| compound | space group | case | theory | calculated width of the largest electronic gap close to EF [eV] | calculated energy gap between occupied and unoccupied states [eV] | net magnetic moment of the simulation cell (spin only) [μ_B] | largest local magnetic moment (spin contribution) [μ_B] |
|---|---|---|---|---|---|---|---|
| Ge1 In2 O7 Si1 | Cm | Cd_In defect, 1 out of 6 | DD-r2SCANH | 3.823 | 1.484 | 1 | 0.555 |